Compound  Space group  Theory  BSE absorption cross-section at the first O K-edge peak [Mb]
H2OF3  C2, monoclinic  the Bethe-Salpeter equation for an X-ray absorption spectrum (on r2SCAN's bands)  7.096
H3B3O3  R3, rhombohedral  the Bethe-Salpeter equation for an X-ray absorption spectrum (on r2SCAN's bands)  2.439